Simulation summary

At the VASP (PBE) level, the NV⁻ centre (side: Sn, back: Sn) in (+2, +2, +2)%-strained 3C-SiC shows an axial ZFS parameter of 1639 MHz, a ¹³C isotropic hyperfine constant a at the C1 site of 87.9 MHz and an anisotropic hyperfine constant b of ¹³C at C1 of 18.1 MHz.

According to our DFT code (PBE, 216 sites), the NV⁻ center in diamond under (+1.5, +1.5, +1.5)% strain has an axial ZFS parameter of 2081 MHz and an anisotropic hyperfine constant b of ¹³C at C1 of 26.4 MHz.

At the VASP (PBE) level, OV⁰ in 3C-SiC with cap Ge and back C at (−2, −2, +2)% strain shows an axial ZFS parameter of 2331 MHz, a transverse zero-field splitting E of 390 MHz, a ¹³C isotropic hyperfine constant a at the C1 site of 45.1 MHz and an anisotropic hyperfine constant b of ¹³C at C1 of 28.0 MHz.